DFT results

crystal & case & functional & remark & log10 of the back-reaction rate constant in s⁻¹ at 250 °C \\
\hline
bare Ru(0001) & reaction HfCp(NMe2)3 → C11H22HfN3* + H* (by C-H scission; HfCp(NMe2)3 = (cyclopentadienyl)tris(dimethylamido)hafnium) at a full inhibitor layer of acetic acid (bound by AcOH → C2H3O2* + ½ H2; 7.6 per nm²), less one molecule per cell,, 1.57 nm² cell, gas at 10 Pa & transition-state theory on r2SCAN+rVV10 & not checked against measurements; a product has no bond to the surface, and might desorb; with estimated vibrations & 8.5 \\
bare (110) face of tungsten & reaction Ta(NMe2)5 → Ta(NMe2)4* + NMe2* (Ta(NMe2)5 = pentakis(dimethylamido)tantalum) at a full inhibitor layer of butanethiol (bound by BuSH → C4H9* + S* + ½ H2; 2.7 per nm²), less one molecule per cell,, cell footprint 1.48 nm², gas pressure set to 10 Pa & transition-state theory on optB88-vdW//r2SCAN+rVV10 & not checked against measurements; a product has no bond to the surface, and might desorb; from a constrained structure, not a true saddle; the inhibitors move aside, over an unknown barrier; with estimated vibrations & 4.6 \\